(31-41) twin boundary of TiB2 with the AlB2 structure; DFT (r2SCAN); minimum B-B distance 1.69 Å; minimum B-Ti distance 2.17 Å; minimum Ti-Ti distance 2.35 Å
AlB2-type ZrB2; rev-vdW-DF2; minimum B-B distance 1.826 Å; minimum B-Zr distance 2.543 Å; minimum Zr-Zr distance 3.164 Å